We ran r²SCAN+rVV10 on amorphous Se0.71Sb0.29 and found that its volumetric mass density is 4.902 g/cc, its mean coordination number ⟨r⟩ is 2.330 and its mean bond length ⟨d⟩ is 2.562 Å.